Simulation summary

| Crystal | System | Functional | Remark | Quadrupole coupling C_Q of ¹⁷O [MHz] |
|---|---|---|---|---|
| glassy InGaZnO₄ | O atom (bonded to 1 In, 2 Ga and 1 Zn at 1.90 to 2.32 Å), defect-free, quenched sample 4 | HSE06 on r2SCAN geometries | such values missed their lab check; a learned potential made the glass | 3.01 |